| compound | case | method | remark | A$_{iso}$(⁶⁷Zn) [MHz] | principal ⁶⁷Zn hyperfine coupling constant of smallest magnitude [MHz] | principal ⁶⁷Zn hyperfine coupling constant of intermediate magnitude [MHz] | largest-magnitude principal value of the ⁶⁷Zn hyperfine tensor [MHz] |
|---|---|---|---|---|---|---|---|
| reduced-density amorphous InGaZnO$_4$ (ρ = 5.24 g cm⁻³) | Zn atom (neighbours O at 1.88, 1.89, 2.03 and 2.04 Å; nearest metal In at 2.79 Å; 4.38 Å from the defect) at an O vacancy (charge +1; the missing O was bonded to 1 In, 2 Ga and 1 Zn; nearest metals Ga at 1.8 Å, Ga at 1.9 Å, In at 2.7 Å, Zn at 2.9 Å and Zn at 3.7 Å) | HSE06 on r²SCAN geometries | not checked against measurements; a learned potential made the glass; the isotropic part lacks core polarization; this form is never the stable one in HSE06 | 9.5 | 9.0 | 9.1 | 10.4 |
| amorphous oxide of Ga and Zn in the atomic ratio 1:5 | Zn atom (neighbours O at 1.87, 1.91 and 2.00 Å; nearest metal Zn at 2.87 Å; 4.93 Å from the defect) at an O vacancy holding one H (charge 0; as H on metal; the missing O was bonded to 4 Zn; nearest metals Zn at 1.8 Å, Zn at 1.8 Å, Zn at 2.2 Å, Zn at 2.7 Å and Zn at 3.3 Å) | LAK on r²SCAN geometries | not checked against measurements; a learned potential made the glass; it may ionize in a larger cell; the isotropic part lacks core polarization; this form is never the stable one in HSE06 | 11.5 | 11.2 | 11.5 | 11.9 |